Simulation summary

r2SCAN predicts that tetragonal Th-Pd-Al compound ThPd4Al8 (space group I4/mmm) has an elastic constant C33 of 246.3 GPa, an elastic constant C44 of 66.52 GPa, a Poisson's ratio (Hill average) of 0.262, a longitudinal speed of sound in a polycrystal of 5.917 km/s, a transverse speed of sound in a polycrystal of 3.360 km/s and an elastic Debye temperature of 437.8 K.

r2SCAN gives rhombohedral CsO3Cl (space group R3m) an elastic constant C33 of 21.57 GPa, an elastic constant C44 of 9.87 GPa, a Poisson's ratio (Hill average) of 0.273, a longitudinal speed of sound in a polycrystal of 2.905 km/s, a transverse speed of sound in a polycrystal of 1.624 km/s and an elastic Debye temperature of 199.6 K.